## CaSnO3 in No. 148, (11-20) surface plane, 8.3 Å film
HSE results
surface energy: 1.23 J/m²